Simulation summary

Task: estimate the DFT-r2SCAN result for rhombohedral SrNiAuCd (R3m).
Answer: density 8.069 g/cm^3, average nearest-neighbor distance ⟨d$_{NN}$⟩ 2.730 Å, a 4.540 Å, lattice parameter c 15.76 Å and mean bond length between the Cd site and its 6 nearest neighbours 2.683 Å

Q: What does DFT-r2SCAN give for A15 Cr$_3$Pt (Pm$\bar{3}$n)?
A: The density is 11.70 g/cm^3, the average nearest-neighbor distance ⟨d$_{NN}$⟩ is 2.387 Å, the a is 4.637 Å and the mean bond length between the Pt site and its 12 nearest neighbours is 2.592 Å.
Experiment gives it a = 4.706 Å (A15).

Task: estimate the DFT-r2SCAN result for cubic Ta$_3$Pd (Pm$\bar{3}$n).
Answer: density 15.65 g/cm^3, average nearest-neighbor distance ⟨d$_{NN}$⟩ 2.659 Å, a 5.165 Å and mean bond length between the Ta site and its 14 nearest neighbours 3.001 Å

Task: estimate the r2SCAN+D3(BJ) result for monoclinic Bi$_7$AsS$_{12}$ (Pm).
Answer: density 6.457 g/cm^3, average nearest-neighbor distance ⟨d$_{NN}$⟩ 2.600 Å, a 11.11 Å, lattice parameter b 3.932 Å, lattice parameter c 11.32 Å and angle β between the conventional lattice vectors a and c 90.84 degrees

Q: What does DFT-r2SCAN give for rhombohedral copper indium telluride (R3m)?
A: The density is 5.944 g/cm^3, the average nearest-neighbor distance ⟨d$_{NN}$⟩ is 2.645 Å, the a is 4.394 Å, the lattice parameter c is 21.73 Å and the minimum distance from Cu to any other atom is 2.582 Å.
Measurements on CuInTe2 (chalcopyrite, I-42d) find a density of 6.1 g/cm³.

Task: estimate the DFT-r2SCAN result for tetragonal Zr$_2$VC$_3$ (I4/mmm).
Answer: density 6.319 g/cm^3, average nearest-neighbor distance ⟨d$_{NN}$⟩ 2.160 Å, a 3.237 Å, lattice parameter c 13.51 Å and mean bond length between the V site and its 6 nearest neighbours 2.235 Å

Q: What does DFT-r2SCAN give for tetragonal ZrSn$_2$CuN (P4/mmm)?
A: The density is 7.227 g/cm^3, the average nearest-neighbor distance ⟨d$_{NN}$⟩ is 2.425 Å, the a is 4.661 Å, the lattice parameter c is 4.296 Å and the mean bond length between the Sn site and its 2 nearest neighbours is 2.331 Å.

Task: estimate the DFT-r2SCAN result for Hf2AlN (Immm).
Answer: density 10.52 g/cm^3, average nearest-neighbor distance ⟨d$_{NN}$⟩ 2.087 Å, a 3.232 Å, lattice parameter b 3.888 Å, lattice parameter c 10.00 Å and mean bond length between the Al site and its 2 nearest neighbours 1.944 Å

Q: What does DFT-r2SCAN give for orthorhombic MoAu (Pmmn)?
A: The density is 14.66 g/cm^3, the average nearest-neighbor distance ⟨d$_{NN}$⟩ is 2.735 Å, the a is 3.326 Å, the lattice parameter b is 3.327 Å and the mean bond length between the Mo site and its 12 nearest neighbours is 2.897 Å.

Q: What does DFT-r2SCAN give for hexagonal Ta$_2$Ti$_3$C$_2$N$_3$ (P$\bar{6}$m2)?
A: The density is 8.992 g/cm^3, the average nearest-neighbor distance ⟨d$_{NN}$⟩ is 2.192 Å, the a is 2.964 Å, the lattice parameter c is 13.87 Å and the mean bond length between the Ti site and its 6 nearest neighbours is 2.192 Å.

Task: estimate the rVV10 result for rhombohedral Sn$_3$Te$_5$Se (R3).
Answer: density 6.237 g/cm^3, average nearest-neighbor distance ⟨d$_{NN}$⟩ 3.000 Å, a 7.605 Å, lattice parameter c 17.11 Å, mean nearest-neighbour (NN) distance of selenium for a coordination number of 3 2.878 Å and mean nearest-neighbour (NN) distance of tellurium for a coordination number of 3 3.119 Å

Task: estimate the DFT-r2SCAN result for CdHgTe2 (P-4m2) (1 + 1 superlattice).
Answer: density 6.669 g/cm^3, average nearest-neighbor distance ⟨d$_{NN}$⟩ 2.840 Å, a 4.648 Å, lattice parameter c 6.548 Å, mean nearest-neighbour (NN) distance of cadmium for a coordination number of 4 2.838 Å and mean nearest-neighbour (NN) distance of mercury for a coordination number of 4 2.847 Å